DFT results

| formula | space group | theory | transverse speed of sound in a polycrystal [km/s] | elastic Debye temperature [K] |
|---|---|---|---|---|
| SrCoIn2 | Cmcm, #63 | GGA-PBEsol | 2.056 | 241.1 |